DFT results

crystal	system	functional	remark	ΔE relative to wurtzite [meV per formula unit]
layered hexagonal (held flat) AlN with Mg on 16.7% of the cation sites and V on 8.33% of the cation sites	stress-free, one quasi-random Al36Mg8V4N48 cell	r²SCAN+rVV10	not checked against measurements	137.0
layered hexagonal AlN co-doped with 8.33 cat% Mg and 8.33 cat% Hf, held flat	zero pressure, one Al₄₀Mg₄Hf₄N₄₈ SQS	DFT-PBEsol	not checked against measurements	114.5
rocksalt Al₀.₆₇Sc₀.₃₃N co-doped with 4.17% Mg on the cation sublattice and 4.17% O on the anion sublattice	zero pressure, one Al₃₀Sc₁₆Mg₂N₄₆O₂ SQS	HSE06 on r²SCAN+rVV10 geometries	the same calculation in r2SCAN+rVV10 missed its lab check	103.5
zb-GaN:Sc with Sc on 25% of cation sites	zero pressure, one Ga₃₆Sc₁₂N₄₈ SQS	DFT (LDA)	not checked against measurements	56.1
layered hexagonal AlN co-doped with 4.17 cat% Ca and 4.17 cat% Hf, held flat	zero pressure, one Al₄₄Ca₂Hf₂N₄₈ SQS	HSE06 on r²SCAN+rVV10 geometries	not checked against measurements	195.4
(Zn, Si)-codoped AlN in the rocksalt structure (25% and 25% of cation sites, respectively)	zero pressure, one Al₂₄Zn₁₂Si₁₂N₄₈ SQS	HSE06 on r²SCAN+rVV10 geometries	the same calculation in r2SCAN+rVV10 missed its lab check	563.5
held-flat layered hexagonal Ga₀.₇₅Sc₀.₂₅N with 12.5% O substituting on the anion sublattice and 4.17% charge-compensating vacancies on the cation sublattice	zero pressure, one Ga₃₄Sc₁₂N₄₂O₆ SQS	DFT-r2SCAN	not checked against measurements	247.6
zb-GaN:Sc with Sc on 41.7% of cation sites	zero pressure, one Ga₂₈Sc₂₀N₄₈ SQS	DFT (LDA)	not checked against measurements	91.0
(Ca, Ti)-codoped AlN in the rocksalt structure (25% and 25% of cation sites, respectively)	zero pressure, one Al₂₄Ca₁₂Ti₁₂N₄₈ SQS	DFT (LDA)	the same calculation in r2SCAN+rVV10 missed its lab check	61.9
layered hexagonal (held flat) AlN with Zn on 4.17% of the cation sites and V on 2.08% of the cation sites	stress-free, one quasi-random Al45Zn2VN48 cell	DFT-PBEsol	not checked against measurements	176.6
NaCl-type Al₀.₇₅Sc₀.₂₅N with Y substituting 16.7% of the cations	zero pressure, one Al₂₈Sc₁₂Y₈N₄₈ SQS	HSE06 on r²SCAN+rVV10 geometries	the same calculation in r2SCAN+rVV10 missed its lab check	159.5
vacancy-compensated Si-doped zinc-blende Al₀.₆₇Sc₀.₃₃N (Si on 12.5% and vacancies on 4.17% of cation sites)	zero pressure, one Al₂₄Sc₁₆Si₆N₄₈ SQS	r²SCAN+rVV10	not checked against measurements	99.9